Simulation summary

| Formula | Space group | Functional | Result |
|---|---|---|---|
| CdSiN₂ | Pna2₁, no. 33 | r2SCAN | elastic modulus c11 307 GPa; elastic modulus c12 145 GPa; elastic modulus c13 88.3 GPa; elastic modulus c22 311 GPa; elastic modulus c23 133 GPa; elastic modulus c33 372 GPa |
| cerium(IV) orthosilicate | I4₁/amd, no. 141 | r2SCAN | nearest-neighbour Si–O distance 1.63 Å; nearest-neighbour Ce–O distance 2.30 Å |